Computed values

According to ωB97M-V//ωB97X-D3(BJ), the gas-phase dissociative ionization e⁻ + AgCl(CNMe) → Ag(CNMe)⁺ + Cl + 2 e⁻ (CNMe: methyl isocyanide) (remark: not checked against measurements) has a thermodynamic threshold energy at 0 K of 9.86 eV.